{"compound": "Co₅Al", "space_group": "P6̄2m", "method": "HSE06", "remark": "doubtful: the cells may be in different spin or electronic states, so their differences needn't come from the stated change", "density of states within about 0.2 eV of the Fermi level [states/eV per atom]": 0.288, "spin polarisation near the Fermi level [%]": -28.75, "largest spin moment on one atom [μB]": 1.935}
{"compound": "Pd5CuIn4", "space_group": "P4/mmm", "system": "(110) surface, 4.5 Å film", "method": "SOGGA", "density of states within about 0.2 eV of the Fermi level [states/eV per atom]": 0.522}
{"compound": "(010)-oriented MgRh₃In₂ surface", "space_group": "Cmmm", "system": "13.4 Å film", "method": "LDA", "density of states within about 0.2 eV of the Fermi level [states/eV per atom]": 0.458}
{"compound": "(001)-oriented Au₆Ag₅Ge surface", "space_group": "Immm", "system": "6.1 Å film", "method": "r²SCAN", "density of states within about 0.2 eV of the Fermi level [states/eV per atom]": 0.282}
{"compound": "Ta2NbGa2", "space_group": "P4/mbm", "method": "BEEF-vdW", "density of states within about 0.2 eV of the Fermi level [states/eV per atom]": 0.348}
{"compound": "(001)-oriented LaCo₄B₄ surface", "space_group": "P4₂/n", "system": "7.5 Å film", "method": "r²SCAN", "density of states within about 0.2 eV of the Fermi level [states/eV per atom]": 0.585}
{"compound": "HfRhAs", "space_group": "P-62m", "system": "(10-10) surface, 11.4 Å film", "method": "r2SCAN+D3(BJ)-ATM", "density of states within about 0.2 eV of the Fermi level [states/eV per atom]": 0.639}
{"compound": "HfTiGe4", "space_group": "C2/m", "method": "optB88-vdW", "density of states within about 0.2 eV of the Fermi level [states/eV per atom]": 0.560}
{"compound": "Fe₂Ir₅Ni₂", "system": "(001) surface slab, about 11 Å thick (on the ordered crystal's own axes), with Cu for the outermost Fe", "method": "HSE06", "density of states within about 0.2 eV of the Fermi level [states/eV per atom]": 0.545, "spin polarisation near the Fermi level [%]": 10.10, "largest spin moment on one atom [μB]": 3.454}
{"compound": "(001)-oriented Au₄Si surface", "space_group": "C222₁", "system": "11.7 Å film", "method": "HSE12s", "density of states within about 0.2 eV of the Fermi level [states/eV per atom]": 0.255}
{"compound": "(100)-oriented TiNi₃ surface", "space_group": "I4/mmm", "system": "3.5 Å film", "method": "PBEsol", "density of states within about 0.2 eV of the Fermi level [states/eV per atom]": 1.215}
{"compound": "(010)-oriented PdNi₂P surface", "space_group": "Cmcm", "system": "8.3 Å film", "method": "HSE03", "density of states within about 0.2 eV of the Fermi level [states/eV per atom]": 0.375}
{"compound": "(001)-oriented Rb surface", "space_group": "I4/mmm", "system": "16.0 Å film", "method": "HSE06", "remark": "doubtful", "density of states within about 0.2 eV of the Fermi level [states/eV per atom]": 0.967}
{"compound": "(112̄0)-oriented Ca₄Ag₂InGa surface", "space_group": "R3̄m", "system": "5.2 Å film", "method": "HSE06", "remark": "doubtful", "density of states within about 0.2 eV of the Fermi level [states/eV per atom]": 0.481}
{"compound": "(112̄0)-oriented La₂RuSi surface", "space_group": "R3m", "system": "8.4 Å film", "method": "r²SCAN", "density of states within about 0.2 eV of the Fermi level [states/eV per atom]": 1.054}
{"compound": "HfSi2", "space_group": "P6222", "system": "(11-20) surface, 10.6 Å film", "method": "LDA", "density of states within about 0.2 eV of the Fermi level [states/eV per atom]": 0.506}
{"compound": "(110)-oriented AuIn₆Bi₂ surface", "space_group": "P2/m", "system": "7.6 Å film", "method": "r2SCAN+rVV10", "density of states within about 0.2 eV of the Fermi level [states/eV per atom]": 0.346}
{"compound": "(001)-oriented CoNi₂Sn₄ surface", "space_group": "C2/m", "system": "10.0 Å film", "method": "r²SCAN", "density of states within about 0.2 eV of the Fermi level [states/eV per atom]": 0.515}
{"compound": "(001)-oriented Sc₂ZrN₃ surface", "space_group": "Immm", "system": "9.5 Å film", "method": "HSE06", "density of states within about 0.2 eV of the Fermi level [states/eV per atom]": 0.271}
{"compound": "(100)-oriented LiRaAgAs₂ surface", "space_group": "I4̄m2", "system": "6.9 Å film", "method": "HSE06", "density of states within about 0.2 eV of the Fermi level [states/eV per atom]": 0.171}
{"compound": "Sc₂ZnGa", "system": "(110) surface slab, about 9 Å thick, with Al for the outermost Ga", "method": "GAM", "density of states within about 0.2 eV of the Fermi level [states/eV per atom]": 0.949}
{"compound": "Hf3PTe3", "space_group": "P21/m", "system": "(010) surface, 5.7 Å film", "method": "r²SCAN", "density of states within about 0.2 eV of the Fermi level [states/eV per atom]": 0.345}
{"compound": "Mo2Rh2Pt5", "space_group": "C2/m", "system": "(001) surface, 15.6 Å film", "method": "HSE06", "density of states within about 0.2 eV of the Fermi level [states/eV per atom]": 0.818}
{"compound": "Ir₅ZnAl₄", "space_group": "P4/mmm", "method": "GAM", "density of states within about 0.2 eV of the Fermi level [states/eV per atom]": 0.145}
{"compound": "(110)-oriented CrMnAl₂ surface", "space_group": "P4mm", "system": "10.2 Å film", "method": "r2SCAN+rVV10", "density of states within about 0.2 eV of the Fermi level [states/eV per atom]": 0.620}
{"compound": "Ta₂NiSi₂", "space_group": "C2/m", "method": "r²SCAN", "density of states within about 0.2 eV of the Fermi level [states/eV per atom]": 0.164}
{"compound": "(010)-oriented CaCuIn₂ surface", "space_group": "Cmcm", "system": "5.3 Å film", "method": "r²SCAN", "remark": "doubtful: the average over energy may be far from the value at the Fermi level itself, and can even change the other way", "density of states within about 0.2 eV of the Fermi level [states/eV per atom]": 0.533}
{"compound": "(100)-oriented TiNiGe₂ surface", "space_group": "P4/nmm", "system": "11.0 Å film", "method": "r²SCAN", "density of states within about 0.2 eV of the Fermi level [states/eV per atom]": 0.688}
{"compound": "(112̄0)-oriented ordered In₀.₇₅Al₀.₂₅P surface", "space_group": "R3̄m", "system": "9.5 Å film", "method": "HSE06", "density of states within about 0.2 eV of the Fermi level [states/eV per atom]": 0.162}
{"compound": "(110)-oriented Au₃Ag₂ surface", "space_group": "I4/mmm", "system": "8.1 Å film", "method": "r2SCAN+SOC", "remark": "doubtful", "density of states within about 0.2 eV of the Fermi level [states/eV per atom]": 0.264}
{"compound": "(100)-oriented RhCo₈ surface", "space_group": "I4/mmm", "system": "14.9 Å film", "method": "PBEsol", "density of states within about 0.2 eV of the Fermi level [states/eV per atom]": 1.207, "spin polarisation near the Fermi level [%]": -59.99, "largest spin moment on one atom [μB]": 1.907}
{"compound": "(100)-oriented CoNiCu surface", "space_group": "P4/nmm", "system": "3.7 Å film", "method": "HSE06", "density of states within about 0.2 eV of the Fermi level [states/eV per atom]": 0.311, "spin polarisation near the Fermi level [%]": -16.10, "largest spin moment on one atom [μB]": 2.196}